Formula, Symmetry, Functional, Result
TaNiSe3, P21/m, r²SCAN+rVV10, nearest-neighbour Ni–Se distance 2.29 Å; nearest-neighbour Ta–Se distance 2.46 Å
CaFeSi, P4/nmm, DFT (r2SCAN), nearest-neighbour Fe–Si distance 2.42 Å; nearest-neighbour Ca–Fe distance 3.02 Å
Fe3Pu(BO3)4, C2, r²SCAN+U, nearest-neighbour B–O distance 1.37 Å; nearest-neighbour Fe–O distance 1.96 Å; nearest-neighbour Pu–O distance 2.39 Å
ScZrGa4, Immm, DFT (r2SCAN), first-neighbor distance r(Ga–Ga) 2.44 Å; nearest-neighbour Sc–Ga distance 2.95 Å; nearest-neighbour Zr–Ga distance 2.95 Å
YAuSi, Immm, DFT (r2SCAN), first-neighbor distance r(Si–Si) 2.34 Å; nearest-neighbour Au–Si distance 2.43 Å; nearest-neighbour Y–Au distance 3.11 Å
La2Ag4Zn3Ga, P-4m2, DFT (r2SCAN), nearest-neighbour Ag–Zn distance 2.55 Å; nearest-neighbour Ag–Ga distance 2.62 Å; nearest-neighbour La–Ag distance 3.35 Å
PrCo2Al8, Pbam, DFT (r2SCAN), nearest-neighbour Co–Al distance 2.32 Å; nearest-neighbour Pr–Al distance 3.14 Å
CrMnAlC, P-3m1, DFT (r2SCAN), nearest-neighbour Cr–C distance 1.96 Å; nearest-neighbour Mn–C distance 1.97 Å; nearest-neighbour Cr–Al distance 2.62 Å
Mo3Fe8Ir, P3m1, DFT (r2SCAN), first-neighbor distance r(Fe–Fe) 2.36 Å; nearest-neighbour Fe–Ir distance 2.75 Å; nearest-neighbour Mo–Fe distance 2.77 Å
V2Ni8Pt, C2/m, DFT (r2SCAN), nearest-neighbour V–Ni distance 2.42 Å; first-neighbor distance r(Ni–Ni) 2.47 Å; nearest-neighbour Ni–Pt distance 2.54 Å
Ag3SbF8, C222, r²SCAN+rVV10, nearest-neighbour Sb–F distance 1.88 Å; nearest-neighbour Ag–F distance 2.10 Å
C12H12BiCl3N2, P-1, r²SCAN+rVV10, nearest-neighbour H–C distance 1.08 Å; nearest-neighbour N–C distance 1.34 Å; first-neighbor distance r(C–C) 1.38 Å; nearest-neighbour N–Bi distance 2.51 Å; nearest-neighbour Bi–Cl distance 2.56 Å; nearest-neighbour H–Cl distance 2.84 Å
ordered NaI0.5Cl0.5, R-3m, r²SCAN+rVV10, nearest-neighbour Na–Cl distance 2.88 Å; nearest-neighbour Na–I distance 3.13 Å
Ba2Pt4Ga3Si, P-4m2, DFT (r2SCAN), nearest-neighbour Pt–Ga distance 2.53 Å; nearest-neighbour Pt–Si distance 2.53 Å; nearest-neighbour Ba–Pt distance 3.40 Å
La2Pt3GaGe4, P-4m2, DFT (r2SCAN), nearest-neighbour Pt–Ge distance 2.48 Å; nearest-neighbour Ga–Ge distance 2.60 Å; nearest-neighbour La–Ge distance 3.32 Å
SrAu10Ga2, Fmmm, DFT (r2SCAN), nearest-neighbour Au–Ga distance 2.71 Å; first-neighbor distance r(Au–Au) 2.76 Å; nearest-neighbour Sr–Au distance 3.19 Å
KAu(IO3)4, C2, DFT (r2SCAN), nearest-neighbour I–O distance 1.79 Å; nearest-neighbour Au–O distance 1.98 Å; nearest-neighbour K–O distance 2.76 Å
Sr2Au3Al6, P-62m, DFT (r2SCAN), nearest-neighbour Au–Al distance 2.56 Å; nearest-neighbour Sr–Au distance 3.31 Å
HfNb4Mo5, P4/mmm, DFT (r2SCAN), nearest-neighbour Nb–Mo distance 2.76 Å; nearest-neighbour Hf–Mo distance 2.87 Å
HfPd7Au4, P-1, DFT (r2SCAN), nearest-neighbour Hf–Pd distance 2.74 Å; first-neighbor distance r(Pd–Pd) 2.77 Å; nearest-neighbour Pd–Au distance 2.79 Å
Ni4AgIn, F-43m, DFT (r2SCAN), first-neighbor distance r(Ni–Ni) 2.40 Å; nearest-neighbour Ni–Ag distance 2.82 Å; nearest-neighbour Ni–In distance 2.82 Å
LaFeSn2, P-1, DFT (r2SCAN), nearest-neighbour Fe–Sn distance 2.55 Å; nearest-neighbour La–Fe distance 3.24 Å
Mg6HfS8, Fm-3m, DFT (r2SCAN), nearest-neighbour Hf–S distance 2.55 Å; nearest-neighbour Mg–S distance 2.61 Å
SrCo2Si2, Fddd, DFT (r2SCAN), nearest-neighbour Co–Si distance 2.24 Å; nearest-neighbour Sr–Si distance 3.17 Å